Calculated properties

DFT-PBE run on Zr4CAs4 in I4/mmm, (1 0 0) slab, t_film = 4.6 Å (remark: doubtful: it includes the strain energy of another functional's geometry) finished: surface energy σ = 0.55 J m-2
DFT-PBE run on TiSi in Cmmm, (010) surface, 8.4 Å film finished: surface energy σ = 1.16 J m-2
SCAN run on Ga2Al3P2As3 in Cm, (010) surface, 7.9 Å film (remark: doubtful: it includes the strain energy of another functional's geometry) finished: surface energy σ = 0.86 J m-2
DFT-PBE run on Zr2MoWTe16 in I422 finished: V/N = 31.3 Å³/atom
DFT-PBE run on gaspéite (nickelous carbonate), neutral Ni vacancy, pure-element reservoirs, 30-atom supercell (remark: doubtful) finished: defect formation energy = 2.50 eV
RPBE+D3 run on SrGe2 in P-3m1, neutral Sr vacancy, 27-atom cell finished: calculated E_gap (HOMO-LUMO) = 0.000 eV
PET-OMat-S (machine-learned potential) run on AuCoNi2Sn4 in P2/m finished: V/N = 18.8 Å³/atom
DFT-PBEsol run on Al3GaN4 in Pm-3m, Zn substitutional on Ga, 1/4 substitution finished: substitutional energy = 1.68 eV
DFT (r2SCAN) run on ThCr2Si2-type LaPd2As2, (1 0 0) slab, t_film = 4.3 Å finished: density of electronic states g(E) within roughly 0.2 eV on either side of the Fermi level = 0.497 states/eV per atom
DFT (r2SCAN) run on Ta3Ni2Si in Fd-3m, neutral Ta vacancy, pure-element reservoirs, 24-atom supercell (remark: doubtful: it includes the strain energy of another functional's geometry) finished: defect formation energy = 2.43 eV
revTPSS run on Ge7Si5 in R3, As substitutional on Si (site 1 of 5), 1/10 substitution (remark: doubtful: it includes the strain energy of another functional's geometry) finished: substitutional energy = 0.47 eV
WC run on Co2Al5 in C2/m, (100) surface, 4.2 Å film (remark: doubtful: it includes the strain energy of another functional's geometry) finished: surface energy σ = 2.02 J m-2
GFN1-xTB (tight binding) run on SnSi2Ge2 in Cm finished: mixing enthalpy with respect to C2/m SnGe4 and C2/m SnSi4 = -65.14 meV per atom
PBE+D3(BJ) run on TaWS4 in Cm, two-dimensional crystal, 2-layer finished: density of electronic states g(E) within roughly 0.2 eV on either side of the Fermi level = 0.411 states/eV per atom
DFT-PBE run on Na2Re2AsP in P4mm, neutral Na vacancy (next to 1 As, 4 Na, 4 P and 4 Re), +3% biaxial (001) strain, 24-atom supercell, elemental reference states finished: defect formation energy = 0.94 eV
PET-OMAD-S (machine-learned potential) run on GaAl2 in C2/m, (1 0 0) slab, t_film = 21.0 Å finished: surface energy σ = 0.71 J m-2
DFT-PBE run on WIrO4 in Cmmm finished: lowest Γ-point phonon frequency excluding acoustic modes (imaginary reported as negative) = 109.9 cm^-1
PW91 run on alpha-PbO2-type tin(IV) oxide, (1 0 0) slab, t_film = 7.2 Å (remark: doubtful: it includes the strain energy of another functional's geometry) finished: surface energy σ = 1.64 J m-2
DFT (r2SCAN) run on LiMoC2 in R-3m, (11-20) slab, t_film = 6.1 Å finished: calculated band gap Eg = 0.00 eV
DFT-PBE run on Mg3Zn2O5 in R-3m, N substitutional on O (site 1 of 3), 1/20 substitution finished: lattice constant a = 3.034 angstrom, unit-cell parameter c = 37.14 angstrom, ⟨dNN⟩ (dopant site, 6-fold coordination) = 2.141 angstrom, volumetric strain based on volume per atom = 0.355 %
r²SCAN+D4 run on cubic boron nitride, C substitutional on N, 1/27 substitution (remark: doubtful: the moment doesn't fit the electron count, so bands are partly filled on this k-mesh) finished: net μ_spin per cell = 0.764 μ_B, maximum spin magnetic moment on a single atom = 0.137 μ_B
PBE+D3(BJ) run on WMoS4 in Cm, two-dimensional crystal, 2-layer (remark: doubtful) finished: VBM depth below vacuum = 5.37 eV
rSCAN run on tantalum(IV) carbide, film, in (110) orientation,, ~8 Å thick finished: density of electronic states g(E) within roughly 0.2 eV on either side of the Fermi level = 0.268 states/eV per atom
MACE-MPA-0 (machine-learned potential) run on Y2ScTl9 in P-3m1 finished: V/N = 26.8 Å³/atom